Computed values

Ag2TeI4 (I4/m), biaxial ε_∥ = -0.8%, (100) plane
functional: SOGGA11-X
calculated minimum direct band gap: 4.048 eV

intermetallic TaAu2Al (P6_3/mmc)
functional: HSEsol
electronic DOS in a window of about ±0.2 eV centered on the Fermi energy: 0.276 states/eV per atom

intermetallic RuAl2 (Fddd), uniaxial strain ∥ [010]: -1.5%
functional: MACE-MPA-0 (machine-learned potential)
remark: without LO-TO splitting
highest Γ-point phonon frequency: 379 cm-1

Co2NiSi3P6 (C2), at 4 GPa
functional: PBEsol
softest optical mode frequency at q = 0 (negative if unstable): 41.53 cm-1

barium palladium zinc silicide BaPdZn2Si (I4mm)
functional: vdW-DF3-opt2
electronic DOS in a window of about ±0.2 eV centered on the Fermi energy: 0.467 states/eV per atom

vanadium ruthenium germanide V5RuGe2 (P-4m2)
functional: PBEsol
electronic DOS in a window of about ±0.2 eV centered on the Fermi energy: 0.523 states/eV per atom
Voigt–Reuss–Hill shear modulus: 123.0 GPa
Young's modulus (Voigt–Reuss–Hill average): 311.3 GPa
elastic tensor component C11: 394.6 GPa
elastic tensor component C12: 135.3 GPa
elastic tensor component C13: 122.3 GPa

sodium manganese tin sulfide Na2MnSnS4 (I-4)
functional: PBEsol
formation energy: -0.76 eV atom⁻¹

NaLiNb2S4 (P-3m1)
functional: HSE06
calculated energy band gap: 1.09 eV

intermetallic Hf2AgCu (P4/mmm)
functional: PBEsol
formation energy: -0.03 eV atom⁻¹

chalcopyrite MgGeAs2, at a pressure of 1.5 GPa
functional: PBEsol+D3(BJ)
calculated energy band gap: 0.85 eV

intermetallic SrCuIn (C2/m)
functional: HSE06
formation energy: -0.29 eV atom⁻¹

lanthanum platinum germanide LaPtGe3 (I4mm), +3% axial strain along [001] at fixed cross-section
functional: HSE06
softest optical mode frequency at q = 0 (negative if unstable): 73.32 cm-1

RuAl3 (P42/mnm)
functional: optB88-vdW
calculated energy band gap: 0.19 eV

intermetallic ZrFe4Au (F-43m)
functional: PBEsol+SOC
electronic DOS in a window of about ±0.2 eV centered on the Fermi energy: 1.001 states/eV per atom
maximum atom-resolved spin moment: 2.154 Bohr magnetons
maximum on-site orbital magnetic moment (absolute value): 0.053 Bohr magnetons

calcium gallium silicide Ca2GaSi3 (Pmm2)
functional: HSE06
atomic volume: 20.9 Å3/atom

intermetallic La6Tl3In (Pmm2)
functional: r²SCAN
atomic volume: 33.0 Å3/atom

EuLa2O4I (P4/mmm)
functional: PBEsol
elastic tensor component C44: 15.53 GPa
maximum atom-resolved spin moment: 6.103 Bohr magnetons
polycrystalline Poisson's ratio ν (Hill average): 0.277
longitudinal acoustic velocity (polycrystalline average): 3.884 km/s
speed of sound (shear waves, polycrystal): 2.157 km/s
Debye temperature from elastic constants: 265.3 K

intermetallic Pt2AuCu (P4/mmm)
functional: PET-OMat-S (machine-learned potential)
formation energy: -0.03 eV atom⁻¹

intermetallic AgYScAl (F-43m)
functional: LDA
compression modulus: 84 GPa

calcium palladium hydride Ca2PdH4 (I4/mmm)
functional: PET-MAD-S 1.6 (machine-learned potential)
Voigt–Reuss–Hill shear modulus: 29.53 GPa
Young's modulus (Voigt–Reuss–Hill average): 73.16 GPa
elastic tensor component C11: 98.06 GPa
elastic tensor component C12: 16.87 GPa
elastic tensor component C13: 23.64 GPa
elastic tensor component C33: 95.72 GPa

Ga3Al2P3Sb2 (Imm2), biaxial ε_∥ = -1%, (001) plane
functional: PBEsol
atomic volume: 23.0 Å3/atom

Cd4Hg2STe5 (P3m1), biaxial ε_∥ = +1%, (0001) plane
functional: TM
atomic volume: 33.3 Å3/atom

Ge5C (P2_1), uniaxial strain ∥ [010]: +3%
functional: HSE06
electronic DOS in a window of about ±0.4 eV centered on the Fermi energy: 0.092 states/eV per atom
ΔE vs. the undeformed cell: 2.837 meV/atom
uniaxial stress σ (positive in tension): 1.927 GPa

lead cadmium telluride Pb3CdTe4 (Pmmm), biaxial ε_∥ = +2%, (001) plane
functional: HSE06
ΔE vs. the undeformed cell: 6.484 meV/atom
mean in-plane stress (negative in compression): 1.546 GPa